We ran RPBE + harmonic transition-state theory on rescaled rev-vdW-DF2 geometries and vibrations on inward hopping of F at the Pd (111) facet (fluorine at 1.7 atoms/nm², surface-to-subsurface, from the lowest-energy surface site to the lowest-energy site 2.15–4.3 Å deep) (remark: not checked against measurements; the saddle leads to a state with a displaced host atom) and found that its rate constant at 200 °C expressed as log₁₀(k/s⁻¹) is -21.5, its rate constant at 300 °C expressed as log₁₀(k/s⁻¹) is -15.7 and its rate constant at 400 °C expressed as log₁₀(k/s⁻¹) is -11.6.
When the mean spectrum of 8 random O atoms in amorphous InGaZnO4 (cooled at 270 K/ps) (defect-free, quenched sample 6, 1 eV broadening, energy scale calibrated to ZnO's measured peak) is calculated with r2SCAN with half a core hole (remark: such values missed their lab check; a learned potential made the glass), the leading-edge position of the O K-edge XAS at σ_abs = 0.25 Mb is 532.03 eV, the intensity-weighted mean energy of the O K-edge absorption (528–548 eV) is 538.84 eV, the O K-edge XAS peak position (1st of 2 peaks) is 534.6 eV and the energy of the 2nd of 2 maxima in the oxygen K-edge X-ray absorption spectrum is 538.2 eV.
When the reaction Zr-O + HBr → Zr-Br + H-O of one molecule with one Zr-O bond in amorphous Zr2Al2O7 network (representative Zr–O bond of 2.11 Å, attacked Zr 7-coordinated by O, leaving O bonded to 1 Al and 2 Zr at 107° and 115° to the bond, product state) is calculated with r2SCAN+rVV10 (remark: a learned potential made the glass; other bonds change too; the molecule falls apart with no barrier; the attacked bond doesn't fully break), the net Bader charge of the zirconium atom under attack is 2.60 e, the Bader effective charge of the departing O atom is -1.50 e, the Bader charge on the Br atom of the molecule is -0.65 e and the Bader charge on the transferred H atom is 0.64 e.
When the band of the Si-O stretch of OH bonded to Si (mixed with the bend of OH bonded to Si; motion of the slab's own bonds; 5 modes per cell) at the reacting site before the step O-SiMe3* + MoO2Cl2 → O-MoO2Cl* + SiMe3Cl (earlier: SiMe3(NMe2) binds at O-H and loses NMe2 as HNMe2) on α-cristobalite SiO2(101) with a single-silanol density of 4.9 nm⁻² (cell area 1.6 nm²) is calculated with r2SCAN+rVV10 (remark: not checked against measurements), the out-of-plane IR intensity per cell is 430 km/mol.
When NbSi2 (niobium disilicide) in #180 (C40 phase, under uniaxial tensile stress along [2-1-10]) is calculated with r²SCAN, the strain energy at 1% tensile strain is 1.5 meV atom⁻¹, the strain energy at 2.5% tensile strain is 9.2 meV atom⁻¹, the strain energy at 5% tensile strain is 34.6 meV atom⁻¹, the strain energy at 7.5% tensile strain is 72.9 meV atom⁻¹, the strain energy at 10% tensile strain is 121.3 meV atom⁻¹ and the strain energy at 12.5% tensile strain is 177.0 meV atom⁻¹.
When N on O's site next to Si on Al's site in theta-Al2O3 in C2/m (in its lowest form at each charge) is calculated with HSE (remark: its two charges lie on unlike sites or axes; not checked against measurements), the trap level Et − Ev (0/+1) is 1.66 eV, the dε(+1/0)/dP, referenced to the VBM is -6 meV/GPa and the ∂(E_CBM − ε(+1/0))/∂P is 51 meV/GPa.
When Au_Ga in GaN (gallium(III) nitride) (charge -1, spin 1/2, about C3v symmetry, nucleus: N with 4 Ga at 1.96 Å, 3.2 Å from the atom with the most spin) is calculated with DD-PBE0 on HSE06 geometries, the ¹⁴N isotropic hyperfine coupling constant is 8.72 MHz, the ¹⁴N anisotropic hyperfine constant b (A∥ = a + 2b) is 0.76 MHz, the quadrupolar coupling constant CQ for nitrogen-14 is 0.11 MHz and the spin-up minus spin-down electron count in the atom's Voronoi cell is 0.020 electrons.
We ran HSE06 on r2SCAN geometries on an O atom (bonded to 3 Ga; 3.38 Å from the defect) at interstitial H (charge -1; as H on metal; nearest metals Ga at 1.7 Å, Zn at 1.9 Å, Ga at 2.5 Å, Ga at 2.6 Å and Ga at 3.2 Å) in amorphous InGaZnO_x (In/Ga/Zn molar ratio 1/4/1) (remark: such values missed their lab check; a learned potential made the glass; usually not the lowest form at this charge) and found that its ¹⁷O QCC (C_Q) is 5.60 MHz.
We ran r²SCAN on C_O–V_O in monoclinic hafnia in #14 (on O bonded to 4 Hf at 2.20 Å on average and O bonded to 3 Hf at 2.08 Å on average, magnetization 1 μB per cell at charge -1 and 0 μB per cell at charge -2, not the lowest-energy form at charge -2) (remark: such values missed their lab check) and found that its Franck–Condon energy EFC in final charge state -1, from the ground-state geometry of initial charge state -2 is 0.92 eV, its Huang-Rhys parameter for charge state -1, from the relaxed geometry of charge state -2 is 31, its effective mode energy in charge state -1, one-dimensional -1/-2 configuration coordinate is 23 meV, its Franck–Condon energy EFC in final charge state -2, from the ground-state geometry of initial charge state -1 is 0.81 eV, its Huang-Rhys parameter for charge state -2, from the relaxed geometry of charge state -1 is 28 and its effective mode energy in charge state -2, one-dimensional -1/-2 configuration coordinate is 22 meV.
When the reaction Mo(N(CH3)2)4* → Mo(CH3NCH2)(N(CH3)2)3* + H* on Si-terminated tetragonal MoSi2(112) precovered with 6.1 Cl per nm² (surface cell area 1.65 nm²) is calculated with harmonic transition-state theory on rev-vdW-DF2 (remark: this method missed its lab check on clean surfaces' barriers; the surface itself rearranges; includes a transfer of charge that depends on the cell, and is probably overstated; the layer rearranges into a higher form than its reference, and a lower one may exist; the search may have missed a lower arrangement of the layer; may include a further rebuilding of the surface; may be too fast, as any rise to the separated fragments isn't counted), the log10 kf(200 °C) in s⁻¹ is -4.0, the log10 kf(300 °C) in s⁻¹ is -2.0 and the log10 kf(400 °C) in s⁻¹ is -0.5.
When S_As–V_Ga in GaAs (gallium(III) arsenide) (charge 0, spin 1, about Cs symmetry, nucleus: As with 4 Ga at 2.45 to 2.47 Å, 4.07 Å from the atom with the most spin, mean of 2 alike) is calculated with r2SCAN on HSE06 geometries (remark: the ground state is unsure), the CQ(⁷⁵As) is 9.55 MHz and the spin-up minus spin-down electron count in the atom's Voronoi cell is 0.042 electrons.
We ran r2SCAN+rVV10 on a single Hf atom adsorbed at the B step edge (triangular microfacet) of Ir(111) (remark: this method missed its lab check on metal adatoms; the program warned about an electronic state) and found that its adsorption energy at the base of the step, with respect to an isolated atom (negative means binding) is -9.232 eV.
We ran BEEF-vdW on rev-vdW-DF2 geometries on an ordered monolayer of the phosphonic acid C12H27O3P (R-PO(OH)2 → RPO3H* + ½ H2, R = dodecyl) on bare β-Mo2N(001) (3.69 molecules/nm², 2 per cell) (remark: not checked against measurements; r2SCAN+rVV10's magnetism here may be an artefact; the uncoated surface has a lower, rebuilt form; protons moved, so the layer isn't quite the equation's product) and found that its energy change per molecule on reaction of the gas with the uncoated surface (negative if energy is released) is -3.48 eV.
We ran rev-vdW-DF2 on H2O* → OH* + H* on Mo(110) already carrying 4.5 × 10¹⁴ N(CH3)2/cm² (surface cell area 1.12 nm²) (remark: this method missed its lab check on clean surfaces' barriers; the layer rearranges into a higher form than its reference, and a lower one may exist) and found that its barrier height from the adsorbed reactant to the transition state is 0.38 eV and its reverse activation energy relative to the separately adsorbed products is 1.87 eV.
When wurtzite AlN with C and O substituting for 2.08% and 2.08% of the anions, respectively (stress-free Al48CN46O supercell, lowest-barrier unconstrained polarization reversal pathway found in 48 f.u.) is calculated with r2SCAN+rVV10 (remark: not checked against measurements), the polarisation switching barrier is 79.7 meV per formula unit.
When the reaction O-H* + ZrCp(NMe2)3 → O-Zr(C5H5)(NMe2)2* + HNMe2 (first ligand exchange) on hydroxylated h-La2O3(0001) with 10.0 OH/nm² (1.20 nm² surface cell) is calculated with ωB97M-V//r2SCAN+rVV10 (remark: r2SCAN+rVV10 missed its lab check on barriers; the path ends above the lowest product, and the step's own rise may be far lower), the maximum uphill energy along the full pathway through desorption, from any state to any later one is 0.56 eV.
We ran PBEsol on rescaled r2SCAN geometries on an additional C atom in a-WN (in one cell, at the highest saddle of the easiest endless path, with nearby atoms W 1.92, N 1.94, W 1.98, W 2.14 Å away, without zero-point energy) (remark: not checked against measurements; a cell of the glass isn't fully settled; the settled glass's own saddles weren't calculated, which makes the barrier unsure; for H in metallic glasses such barriers are mostly above the measured ones; a learned potential made the glass) and found that its activation energy for permeation per atom, referenced to carbon in diamond is 3.05 eV.
When CH3OH* → CH3O* + H* on Ru(10-15) with 1.2 chd per nm² (1.69 nm² cell, chd: 1,3-cyclohexadiene) is calculated with r2SCAN+rVV10//rev-vdW-DF2 (remark: the same calculation in rev-vdW-DF2 missed its lab check on clean surfaces' barriers; any barrier to entering the layer is left out), the transition-state energy relative to the gas-phase reactant is -0.36 eV.
We ran HISS on interstitial H near the interface of SiO2 on relaxed Si0.25Ge0.75(001) (8.6 Å into the Si0.25Ge0.75 from interface 1, bonded to 1 Ge + 1 Si at charge +1, bonded to 1 Si at charge -1, Fermi level at the VBM of Si0.25Ge0.75, against H2 molecules) (remark: one site in one model; not checked against measurements) and found that its E_form(q = +1) is 1.01 eV, its E_form(q = 0) is 1.81 eV and its E_form(q = -1) is 2.14 eV.
When a Ga atom (with a share of the trapped electrons; neighbours O at 1.82, 1.95 and 2.02 Å; nearest metal Ga at 2.49 Å; 2.31 Å from the defect) at an O vacancy holding one H (charge -1; as H on metal; the missing O was bonded to 2 In and 2 Ga; nearest metals In at 1.9 Å, Ga at 2.1 Å, In at 2.2 Å, Ga at 2.3 Å and Ga at 3.4 Å) in amorphous In-Ga-O with In:Ga = 2:1 is calculated with r²SCAN (remark: such values missed their lab check; a learned potential made the glass; it may ionize in a larger cell; metals trap two of the electrons, and in HSE06 such forms are almost never as stable as charge +1; includes a lasting rearrangement of the glass; the sign means little, as η is near 1), the NQCC C_Q for Ga-71 is 25.6 MHz and the quadrupolar asymmetry is 0.88.
When COOH* on Rh(111) with C5H5 preadsorbed at 1.9 nm⁻² (surface cell area 1.57 nm²) is calculated with r2SCAN+rVV10//rev-vdW-DF2 (remark: the same calculation in rev-vdW-DF2 missed its lab check on clean surfaces; the slab's lower magnetic state isn't used), the formation energy referenced to gas-phase H2O, CH4 and H2 is 1.10 eV.
When an O atom (bonded to 3 Hf at 2.01 to 2.17 Å; 3.9 Å from the defect's centre; 3.0 Å into the amorphous HfO2 from the interface) at an O vacancy with added 2 F (charge 0; 0.3 Å into the amorphous HfO2 from the interface) in a stack of a-HfO2 on a-InGa3Zn2O8 is calculated with HSE06 ΔSCF (remark: atoms' shifts narrowly missed their lab check; one small model of the interface), the oxygen 1s binding energy minus its average over the interior of the amorphous HfO2 lacking the defect is -0.14 eV.
We ran B3LYP-D4/C-PCM with 12 explicit outer waters on [Ce(C3H3O4)(H2O)7]³⁺ dissolved in water (tricapped trigonal prismatic, singlet, ligand bound by 2 carboxyl O, protonated at carboxyl O; ligand, in any protonation state: malonate) and found that its avg. d(Ce–O_carboxyl) is 2.335 Å, its mean cerium–oxygen distance for inner-sphere water ligands is 2.471 Å, its H-bond count with outer waters (solute as donor) is 13 and its number of HOH···solute hydrogen bonds from the outer waters is 2.
We ran r2SCAN+rVV10 on rutile TiO2 with 1 Zn for Ti and 2 Sb for Ti in 16 formula units (lowest arrangement found, stress-free, space group P1, the ideal rutile cell's axes a ≤ b) (remark: not checked against measurements; the rutile cell can't hold a distortion that may lower it; functionals disagree on whether it's polar; the cell is polar, so this may be a frozen ferroelectric's response; its symmetry isn't settled; undoped rutile TiO2 comes out much too soft; includes local shifts around the defects) and found that its ionic polarisation using formal charges is 4.8 μC cm⁻².
We ran PBE0-D3(BJ)//ωB97X-D3(BJ) on the gas-phase ligand exchange Rh(hfac)(CO)2 + SiH2Cl2 → RhH(CO)2 + SiHCl2OC(CF3)(CHC(CF3)(O)) (hfac: hexafluoroacetylacetonate) (remark: not checked against measurements) and found that its ΔrH(298 K) is 104.5 kJ mol⁻¹.
When La_Zr–H_i in ordered Hf0.5Zr0.5O2 in #7 (polar orthorhombic phase, Hf and Zr in alternate (001) planes, charge +1, spin 1/2, about C1 symmetry, nucleus: Zr with 7 O at 2.02 to 2.27 Å, 2.12 Å from the atom with the most spin) is calculated with HSE (remark: a lower, rearranged state exists; the isotropic part is numerically unsure by about 3 MHz; the isotropic part lacks core polarization), the a_iso(⁹¹Zr) is 16.3 MHz.
We ran B2GP-PLYP-D3(BJ)//ωB97X-D3(BJ) on the gas-phase dissociation SnF(hmds) → Sn(hmds) + F (hmds: bis(trimethylsilyl)amido) (remark: not checked against measurements) and found that its energy required to break the bond at T = 0 K is 5.23 eV.
We ran r2SCAN+rVV10 on a free-standing wurtzite (P6_3mc) ZnO(0001) slab with 6 cation layers (2×2 supercell, 4 Cl⁻ adsorbed on the positive surface and as many H⁺ on the negative surface per 36 Å² cell) (remark: the same calculation in HSE06 missed its lab check; some molecules are loosely bound and turn easily; sensitive to the arrangement of H; the k-mesh can miss a band edge) and found that its bulk-based ionization potential (IP) of the positive polar face is 7.34 eV and its depth of the bulk valence band maximum below the vacuum level of the negative polar face is 4.20 eV.
We ran HSE on C_N in InN (indium(III) nitride) (charge state q = 0, spin S = 1/2) (remark: rough, as its electronic state depends on the k-points) and found that its shortest C–In interatomic distance is 2.17 Å, its spring constant for stretching between carbon and the closest indium atom is 8.8 eV/Å², its d(C–In) for the 2nd closest In atom is 2.18 Å, its radial C–In force constant kr (2nd closest neighbouring In atom) is 6.8 eV/Å², its separation between carbon and its 3rd closest neighbouring indium atom is 2.18 Å and its C–In stretching force constant for the 3rd nearest In atom is 5.9 eV/Å².
We ran r2SCAN+rVV10 with HSE06 band edges on Sn_S in orthorhombic antimony sulfide (Wyckoff position 4c, coordinated by 3 Sb at an average distance of 2.75 Å, most favourable growth conditions, Δμ_Sn = -0.51 eV and Δμ_S = -0.53 eV relative to the elemental phases) (remark: not checked against measurements) and found that its defect formation energy at the valence band maximum (q = -1) is 3.11 eV, its defect formation energy at the valence band maximum (q = -2) is 4.38 eV and its defect formation energy E^f for a mid-gap Fermi level is 1.54 eV.
We ran PBE0-D3(BJ)//ωB97X-D3(BJ) on the gas-phase dissociative electron attachment e⁻ + Nb(O)HEt2 → Nb(O)Et2 + H⁻ (remark: not checked against measurements) and found that its reaction threshold energy from thermochemistry at 0 K is 2.33 eV.
We ran rev-vdW-DF2 on the band of the symmetric W-N stretch of N bonded to two C and two W (mixed with the motion of the slab's own bonds; one mode per cell) at the reacting site after the step SiMe3(NMe2) → SiMe3* + NMe2* on W(110) with no preadsorbed species (cell area 1.1 nm²) (remark: such values missed their lab check in r2SCAN+rVV10; the product may have lower forms) and found that its harmonic frequency is 301 1/cm.